DFT results

r2SCAN meta-GGA gives ScGaO3 [R-3] an electron DOS effective mass of 8.9 m₀, a N_c at room temperature of 6.6e+20 cm⁻³, an energy offset of the second conduction band from the first of 0.12 eV, an effective mass (holes) of 2.1 m₀, a hole DOS mass m_dh of 10 m₀ and an effective valence band density of states (300 K) of 8.4e+20 cm⁻³.
r2SCAN meta-GGA predicts that Tm3Cu4Sn4 [Immm, No. 71] has an E_form of -0.53 eV atom⁻¹.